Simulation summary

| Compound | Symmetry | Functional | Result |
|---|---|---|---|
| rhombohedral NaIn2Se2 | R-3m | r²SCAN+rVV10 | shear modulus G 23 GPa; Young modulus 59 GPa |
| cubic CaAu | Pm-3m | r²SCAN | second-largest principal plasma energy ħω_p as a fraction of the largest 1; flat-surface solar absorptance 30 %; T_vis (daylight, 10 nm thick film) 57 %; localised surface plasmon Q factor (−ε1/ε2) for 633 nm light 1.06; reflectance R at λ = 633 nm 59 %; polarization contrast in reflectance at 633 nm 0 points |